Calculated properties

amorphous ZrSiO4, reaction Si-O + H2 → Si-H + H-O of one molecule with one Si-O bond, at one 1.67 Å bond picked for a low product, with the attacked Si bonded to 4 O, and the leaving O to 1 Si and 2 Zr at angles of 98° and 105° to the bond
functional: PBE0-D3(BJ) on r2SCAN+rVV10 geometries
remark: the same calculation in r2SCAN+rVV10 missed its lab check on reaction energies; a learned potential made the glass; the search is unsure in glasses with a metal
net reaction energy E_rxn (reference: molecule in vacuum and empty glass matrix, negative values favorable): 0.37 eV

elementary step Si2H6_ad → 2 SiH3_ad on Ru(0001) with a Cl precoverage of 5.9 × 10¹⁴ atoms/cm², slab area 1.02 × 10⁻¹⁴ cm² per cell
functional: r2SCAN+rVV10//rev-vdW-DF2
remark: not checked against measurements; an adsorbate has partly split; it may split as it lands
reaction energy relative to isolated adsorbed species, without coadsorbate interactions: -0.98 eV

dissociation of adsorbed ZrHI3 into ZrI3* and H* on Al-terminated ZrAl3(110) (D0₂₃ structure)
functional: rev-vdW-DF2
remark: this method puts whole depositions too far uphill
reaction energy relative to isolated adsorbed species, without coadsorbate interactions: 0.46 eV

H elimination from adsorbed cyclo[CH(SiH2)CHCHCHCH] to cyclo[CH(SiH)CHCHCHCH]* and H* on the tetragonal MoSi2(110) surface terminated by both Mo and Si
functional: r2SCAN+rVV10//rev-vdW-DF2
remark: not checked against measurements
reaction energy relative to isolated adsorbed species, without coadsorbate interactions: 0.21 eV

the reaction CH3OH* → CH2OH* + H* on Ir(111) precovered with 2.5 Me-amd per nm², 1.61 nm² cell, Me-amd: N,N'-dimethylacetamidinate
functional: rev-vdW-DF2
remark: not checked against measurements
reaction energy relative to isolated adsorbed species, without coadsorbate interactions: -0.05 eV

elementary step acac* → CH3CCHC(CH3)O* + O* on CoSi2(110) terminated by both Co and Si, acac: acetylacetonate
functional: r2SCAN+rVV10//rev-vdW-DF2
remark: not checked against measurements
reaction energy relative to isolated adsorbed species, without coadsorbate interactions: -1.37 eV

CH2OH* → CHOH* + H* on the Si/Ti-terminated C54-TiSi2(131) surface (lattice parameters a < b < c)
functional: RPBE//rev-vdW-DF2
remark: not checked against measurements
reaction energy relative to isolated adsorbed species, without coadsorbate interactions: 0.45 eV

amorphous SiO2 with an areal OH density of 4.1 groups/nm², reaction O-H* + O-NbCl4* → (O)2NbCl3* + HCl (later ligand exchange; following O-H* + NbCl5 → O-NbCl4* + HCl; the grafted Nb is bonded to one O and one OH of the surface), slab model with a 1.45 nm² lateral cell
functional: ωB97M-V//r2SCAN+rVV10
remark: not checked against measurements; one patch of a glass that a learned potential made
energy change of reaction, final state = separated products: 0.78 eV
ΔEr at the best site identified, products at infinite separation: 0.62 eV
energy change of reaction up to the adsorbed products: 0.39 eV
desorption energy of the gaseous product: 0.39 eV